Calculated properties

- Al(C₂H₅)₃* → Al(C₂H₅)₂* + C₂H₅* step on Al-terminated Al₃Ta(110) already holding 2.9 N(CH₃)₂* per nm², periodic surface cell of 1.4 square nanometres: r2SCAN+rVV10//rev-vdW-DF2 (remark: the same calculation in rev-vdW-DF2 missed its lab check on clean surfaces' barriers; it may split as it lands; the layer rearranges into a higher form than its reference, and a lower one may exist) reaction barrier measured from the adsorbed reactant 0.04 eV
- rock-salt SrO supercell with 8 of its 16 Sr atoms replaced by Ba, single quasi-random supercell, zero stress: HSE06 on r2SCAN+rVV10 geometries (remark: not checked against measurements) energy relative to 0.5 rock-salt SrO + 0.5 rock-salt BaO 57.2 meV per formula unit
- amorphous In-Ga mixed oxide with a molar In-to-Ga ratio of 1:2, In atom (neighbours O at 2.10, 2.10, 2.14 and 2.16 Å; H at 1.86 Å; nearest metal In at 3.10 Å; 1.86 Å from the defect) at interstitial H (charge -1; as H on metal; nearest metals In at 1.9 Å, In at 2.0 Å, Ga at 3.2 Å, Ga at 3.2 Å and In at 3.5 Å): LAK ΔSCF on r2SCAN geometries (remark: not checked against measurements; a learned potential made the glass; usually not the lowest form at this charge; includes a lasting rearrangement of the glass; without the cell's charged background, about 0.2 eV higher per unit of positive charge) In 3d XPS binding energy shift vs. the mean over In atoms in the defect-free film 0.24 eV
- SiF₂CH₃* → CH₃* + SiF₂* on Pt(111): rev-vdW-DF2 transition-state C–Si bond length for the bond being broken 2.02 Å, abs(ν_imag) at the TS, rigid slab 108 cm⁻¹, total net Bader charge of the adsorbed species in the TS geometry 0.62 e, change in forward activation energy on including zero-point energy -0.04 eV
- otherwise adsorbate-free Si(001)(2×1) whose topmost atomic layer is Ge, reaction C3H7* → H* + C3H6(g) (β-hydride elimination; the group's β H atom goes to a surface Ge atom that is two bonds from its site) at the two atoms of one dimer (Ge-C3H7 and Ge-H), computational cell spanning 2.36 nm^2: r2SCAN+rVV10 (remark: a state with two lone dangling bonds may have a lower, spin-polarized form) zero-point energy correction to ΔE, products separated -0.16 eV
- MoTe₂ (2H polytype, P63/mmc) containing 5.4×10²⁰ Nb atoms per cm³ on 4.17% of its Mo lattice sites, bulk layered host at its undoped r2SCAN+rVV10 lattice constants, regularly spaced neutral dopants, without spin-orbit effects: TASK on r2SCAN+rVV10 geometries (remark: not checked against measurements) calculated host E_g without dopants 1.085 eV
- cubic titanium mononitride (TiN) (Fm-3m), solute Ga atoms, chemical-potential range limited by precipitation of the pure elements or by vacancies forming spontaneously, without other compounds as competing phases: RPBE on r2SCAN geometries (remark: not checked against measurements) equilibrium E_a for interstitial diffusion from the ground-state site, Ti-rich 8.07 eV, equilibrium E_a for interstitial diffusion from the ground-state site, N-rich 9.83 eV
- gaseous W(vtms)(CO)4⁺, doublet, rearranged, cation of: tetracarbonyl(vinyltrimethylsilane)tungsten: ωB97X-D3(BJ) q_Hirshfeld(W) 0.22 e, Hirshfeld spin population ρ_spin(W) 0.59
- amorphous In-Zn mixed oxide with a molar In-to-Zn ratio of 1:3, In atom (bonded to 5 O; to 6 O without the defect; 2.55 Å from the defect) at an O vacancy (charge +2; the missing O was bonded to 1 In and 3 Zn; nearest metals Zn at 2.1 Å, Zn at 2.1 Å, In at 2.5 Å, Zn at 2.8 Å and In at 3.3 Å): DFT-r2SCAN (remark: such values missed their lab check, which had only other elements; a learned potential made the glass) ¹¹⁵In quadrupolar coupling constant C_Q -269 MHz, asymmetry η_Q of the quadrupole coupling tensor 0.79
- polar orthorhombic (Pca21) Hf₀.₅Zr₀.₅O₂, (011) film, -1% biaxial strain, Hf₁₆Zr₁₆O₆₄ SQS cell, homogeneous polarization switching with polar and spacer layers interchanged: DFT-r2SCAN (remark: not checked against measurements) activation barrier for ferroelectric switching 58.6 meV per formula unit, ferroelectric polarization P_s along c, half of the total reversal 2P_s 54.1 μC cm⁻²
- the reaction Ru(MeCp)2* → Ru(MeCp)* + (MeCp)* on Ru(0001) precovered with 7.5 CO per nm², 1.59 nm² cell: RPBE//rev-vdW-DF2 (remark: the reactant is unbound in this method, so this means little) reaction barrier measured from the adsorbed reactant 1.36 eV
- amorphous In-Zn mixed oxide with a molar In-to-Zn ratio of 2:1, In atom (bonded to 5 O; to 4 O without the defect; 2.59 Å from the defect) at an O vacancy holding two H (charge +2; as one H on metal and a hydroxyl; the missing O was bonded to 2 In and 2 Zn; nearest metals Zn at 2.2 Å, In at 2.2 Å, Zn at 2.3 Å, In at 2.6 Å and In at 2.9 Å): DFT-r2SCAN (remark: not checked against measurements; a learned potential made the glass; includes a lasting rearrangement of the glass; without the cell's charged background, about 0.2 eV higher per unit of positive charge; with the core hole its sign may differ) In 1s binding energy shift in the initial-state approximation, relative to the In mean in the pristine film 0.38 eV, change in the atom's initial-state In 1s binding energy on introducing the defect 0.10 eV
- amorphous multicomponent oxide with In, Ga and Zn cations in a mole ratio of 1:4:1, O atom (bonded to 2 Ga and 1 Zn; 2.89 Å from the defect) at an O vacancy (charge 0; the missing O was bonded to 3 Ga; nearest metals Ga at 1.5 Å, Ga at 1.7 Å, Ga at 2.5 Å, Ga at 3.3 Å and Ga at 3.5 Å): HSE06 on r2SCAN geometries (remark: such values missed their lab check; a learned potential made the glass) ¹⁷O quadrupolar coupling constant C_Q 4.22 MHz
- amorphous In-Ga mixed oxide with a molar In-to-Ga ratio of 1:5, Ga atom (bonded to 5 O; 3.59 Å from the defect) at an O vacancy holding one H (charge +1; as H on metal; the missing O was bonded to 3 Ga; nearest metals Ga at 1.9 Å, Ga at 2.2 Å, Ga at 2.5 Å, Ga at 3.4 Å and Ga at 3.4 Å): LAK on r2SCAN geometries (remark: such values missed their lab check; a learned potential made the glass; includes a lasting rearrangement of the glass) ⁷¹Ga quadrupole coupling constant (C_Q) -14.4 MHz
- the product complex of the gas-phase oxygen transfer Rh(acac)(cod) + N2O → RhO(acac)(cod) + N2, singlet; acac: acetylacetonate, cod: 1,5-cyclooctadiene: PW6B95-D3(BJ)//ωB97X-D3(BJ) (remark: not checked against measurements; spin-contaminated) H_rel (298 K, separated reactants as zero) 56.0 kJ mol⁻¹
- fluorinated (0001)-oriented alpha-phase Al₂O₃, fluorine areal density 10.2×10¹⁴ cm⁻², reaction Al* + 3 F* + 2 iPrOH(g) → Al vacancy + AlF(OiPr)2(g) + 2 HF(g) at a top Al atom (originally bonded to 3 F and 3 O), reconstructed surface, 1.37 nm² cell: rev-vdW-DF2//r2SCAN+rVV10 (remark: r2SCAN+rVV10 missed its lab check on which materials etch; the surface has many rebuilt forms, and lower ones may exist) overall reaction energy per atom removed 5.00 eV
- diamond cubic silicon (Fd-3m), complex formed by In on a lattice site and Cr in an interstitial position, charge 0, spin 5/2, about C3v symmetry, nucleus: Si with 4 Si at 2.35 to 2.42 Å and 1 Cr at 2.74 Å, 2.74 Å from the atom with the most spin, mean of 3 alike: DFT-HSE06 (remark: the isotropic part lacks core polarization) ²⁹Si isotropic hf coupling (A_xx + A_yy + A_zz)/3 2.88 MHz, A_dip(²⁹Si) (A∥ = A_iso + 2A_dip) -1.40 MHz
- gas-phase dissociative ionization e⁻ + Hf(NMe2)3(NSi2H6) → Hf(NMe2)3⁺ + NSi2H6 + 2 e⁻: r2SCAN-D4//ωB97X-D3(BJ) (remark: not checked against measurements) thermochemical threshold E_th(0 K) 10.12 eV
- O(Hf)2 dangling-bond defect near the a-HfO₂/ML-WSe₂ interface, 1.5 Å into the amorphous HfO2 from interface 1, total charge 0, reaction: O-H + H′2 → O-H′ + HH′: r2SCAN+rVV10 (remark: one path at one site in one model; HSE06 and r2SCAN have different tops; not checked against measurements) E_TS − E_IS 3.71 eV, reverse barrier 3.64 eV
- reaction Hf(HCl)Cp(NH)Cl* → HfCp(NH)Cl* + HCl* on Hf/N-terminated HfN(100): RPBE//rev-vdW-DF2 (remark: only an estimate, as no saddle converged; a reactant or product has no intact minimum; the top lies below the separated reactants or products) reaction barrier measured from the adsorbed reactant -0.03 eV
- adsorbed CHCHCHCHCCH on Cu(111): rev-vdW-DF2 Bader charge on the adsorbate (net) -1.05 e, ΔWF on adsorption, 0.9 nm² per adsorbate -0.86 eV, ω_max of the adsorbate (harmonic) 3028 cm⁻¹
- monoclinic hafnia (P2₁/c), complex formed by a Ba-on-Hf substitution and a S-on-O substitution, charge state +2, at the O site coordinated by 3 Hf at 2.04–2.14 Å: DFT-r2SCAN QTAIM charge of a single O atom 1.7 Å away from the defect centre -1.27 e, QTAIM charge of a single O atom 1.8 Å away from the defect centre -1.26 e, QTAIM charge of a single Hf atom 2.6 Å away from the defect centre 2.57 e, QTAIM charge of a single O atom 3.1 Å away from the defect centre -1.32 e, mean Bader charge per atom for 2 O atoms lying 3.2 Å from the defect center -1.35 e, QTAIM charge of a single Hf atom 3.3 Å away from the defect centre 2.58 e
- unsupported ultrathin film of rutile-phase GeO₂ (P42/mnm) consisting of 6 cation planes parallel to (110), 2×1 surface cell, unpassivated surfaces, 2 Y_Ge and 1 V_O per 36 Å² supercell, dopants in the central layers of the slab: PBEsol on r2SCAN+rVV10 geometries (remark: not checked against measurements) solution energy (taking up bixbyite Y2O3 and giving off rutile GeO2) 1.151 eV per Y, absolute difference in vacuum-level step between the doped and undoped films 0.40 eV
- sulfur adatom on rhodium (110): DFT-PBEsol minimum adatom–Rh distance at the TS of the lowest-barrier hop 2.20 Å, transition-state height above the clean surface's topmost atom, for the lowest-barrier hop 0.87 Å, Bader charge at the saddle point for the most favorable hop -0.29 e, magnitude of the adatom's Hirshfeld spin moment at the transition state of the lowest-barrier hop 0.00 Bohr magnetons